Simulation summary

ZB GaAs, Pt<sub>Ga</sub> center, charge +1, spin 1, about Cs symmetry, nucleus: As with 4 Ga at 2.45 to 2.46 Å, 6.16 Å from the atom with the most spin, mean of 2 alike / DFT-HSE06 (remark: the ground state is unsure; sensitive to the k-mesh; rough, as it's sensitive to the k-mesh) / quadrupole coupling eQVzz/h of ⁷⁵As: 10.5 MHz / field-gradient asymmetry η: 0.62